Computed values

| formula | space group | measured | method | remark | result |
|---|---|---|---|---|---|
| P-1 HfZrO4 (001) [baddeleyite (001)] covered by F-43m ZnS (110), fit 2 | - | - | r2SCAN+rVV10 with HSE06 band edges | - | VBO (ZnS relative to HfZrO4) 1.80 eV; CBO (ZnS relative to HfZrO4) -0.161 eV |
| monolayer MoS2 supported on Sb (0001) | - | - | r2SCAN+rVV10 with HSE06 band edges | this method failed a lab check: a barrier's change between two contacts, against spectra | n-type barrier height 0.201 eV; p-type barrier height 1.88 eV |
| MnTi3N4 | Pm-3m | - | r2SCAN | - | maximum local magnetic moment 3.35 μB; magnetic polarization J 0.55 T; modulus of the electron spin polarization P(EF) 7 %; energy by which FM order is favored over the best competing order 55 meV per magnetic atom |
| Al0.25Ga0.75N/In0.375Ga0.625N on ZnO(0001) | - | - | HSE06 with spin–orbit coupling | - | CBO (In0.375Ga0.625N relative to Al0.25Ga0.75N) -1.15 eV; calculated Eg(Al0.25Ga0.75N) 3.45 eV; calculated Eg(In0.375Ga0.625N) 1.87 eV |
| junction between ZnMgSe (93.75% Zn) and AlP, (110) orientation, at the in-plane lattice constant of GaAs0.4125P0.5875 | - | - | HSE06 with spin–orbit coupling | this method failed a lab check: barrier for electrons | CBO (AlP relative to Zn0.9375Mg0.0625Se) -0.229 eV |
| P63/mmc WSe2 (0001) covered by F-43m GaAs (110) | - | - | r2SCAN+rVV10 with HSE06 band edges | - | VBO (GaAs relative to WSe2) -0.0676 eV; CBO (GaAs relative to WSe2) -0.177 eV |
| P42/mnm RuO2 (110) on Fd-3m NdMg2 (100) | - | - | r2SCAN+rVV10 | - | work of interfacial separation 6.37 J/m²; minimum distance across the interface d_min 1.93 Å; work function difference (RuO2 minus NdMg2) 1.96 eV |
| P41212 SiO2(101) on P63mc GaN(11-20), fit 2 | - | the interface of GaN with SiO2: valence band offset = 2 eV (GaN's edge is the higher, plasma oxidation of Si, XPS); the interface of GaN with SiO2 (amorphous): conduction band offset = 3.6 eV (in size, film) | r2SCAN+rVV10 with HSE06 band edges | - | VBO (SiO2 relative to GaN) -1.96 eV; CBO (SiO2 relative to GaN) 2.40 eV |
| P63/mmc Ta4AlC3 (0001)/R-3c Al2O3 (0001) stack, fit 2 | - | - | r2SCAN+rVV10 with HSE06 band edges | this method failed a lab check: a barrier's change between two metals on one substrate | n-type barrier height 4.15 eV; p-type barrier height 4.05 eV |
| Fm-3m Au (111) on R-3 ZnPdF6 (0001) | - | - | r2SCAN+rVV10 | this method failed a lab check: work of separation | work of interfacial separation 0.771 J/m² |
| Fm-3m BaF2(111) on Pnma YCuS2(001), fit 2 | - | - | r2SCAN+rVV10 with HSE06 band edges | - | VBO (BaF2 relative to YCuS2) -3.12 eV; CBO (BaF2 relative to YCuS2) 3.07 eV |
| Im-3m W (110) on P63mc AlN (11-20) | - | - | r2SCAN+rVV10 | - | minimum distance across the interface d_min 2.12 Å; interface dipole (ID) 1.21 eV |
| P63/mmc Mg(0001) on R-3m Y2C(0001) | - | - | r2SCAN+rVV10 | - | work of interfacial separation 1.70 J/m²; minimum distance across the interface d_min 3.23 Å; work function difference (Mg minus Y2C) -0.124 eV |
| a-HfO2 with a HfPt overlayer | - | - | r2SCAN | a learned potential made the glass | Φm of the separated electrode 3.68 eV; unrelaxed work of adhesion 3.35 J/m² |
| Fm-3m Cu(100) on I41/amd YSi2(001) | - | - | r2SCAN+rVV10 | - | work of interfacial separation 2.73 J/m²; minimum distance across the interface d_min 2.22 Å; work function difference (Cu minus YSi2) 0.0445 eV |
| F-43m ZnTe(110) on P3121 Te(10-10) | - | - | r2SCAN+rVV10 | - | work of interfacial separation 0.393 J/m²; minimum distance across the interface d_min 2.92 Å; interface dipole (ID) 0.503 eV |
| P63mc BeO (10-10) on Fm-3m MgO (100) | - | - | r2SCAN+rVV10 | - | work of interfacial separation 0.757 J/m²; minimum distance across the interface d_min 1.69 Å; interface dipole (ID) 0.999 eV |
| P63/m Si3N4 (0001) covered by R-3m CdCl2 (0001) | - | - | r2SCAN+rVV10 with HSE06 band edges | - | VBO (CdCl2 relative to Si3N4) -2.60 eV; CBO (CdCl2 relative to Si3N4) -3.53 eV |
| Immm CsS (011) covered by Fm-3m CsF (100) | - | - | r2SCAN+rVV10 with HSE06 band edges | - | VBO (CsF relative to CsS) -3.48 eV; CBO (CsF relative to CsS) 1.16 eV |
| P42/mnm SnO2 (100) on F-43m AlAs (110) | - | - | r2SCAN+rVV10 | - | work of interfacial separation 1.51 J/m²; minimum distance across the interface d_min 1.76 Å; interface dipole (ID) 0.455 eV |
| Fm-3m Pt (111) on Pnma LaGaO3 (110) | - | - | r2SCAN+rVV10 | this method failed a lab check: work of separation | work of interfacial separation 1.21 J/m² |
| F-43m GaP(110) on C2/m AlNbO4(20-1), fit 2 | - | - | r2SCAN+rVV10 with HSE06 band edges | - | VBO (GaP relative to AlNbO4) 1.57 eV; CBO (GaP relative to AlNbO4) -1.33 eV |
| Pm-3m TbHg (100)/P-3m1 Er2O2Se (01-11) stack | - | - | r2SCAN+rVV10 with HSE06 band edges | this method failed a lab check: a barrier's change between two metals on one substrate; 4f levels left out | n-type barrier height 0.450 eV; p-type barrier height 2.52 eV |
| Pm-3m KZnF3 (100) covered by Pm-3m BaSnO3 (100) | - | - | r2SCAN+rVV10 with HSE06 band edges | - | VBO (BaSnO3 relative to KZnF3) 1.66 eV; CBO (BaSnO3 relative to KZnF3) -2.13 eV |